Calculated properties

formula & space group & system & functional & DOS within ~0.4 eV of E_F [states/eV per atom] \\
\hline
MoPd9Ag2 & P4/mmm & In substituting for Ag, 1 in 4 & vdW-DF-C09 & 0.930 \\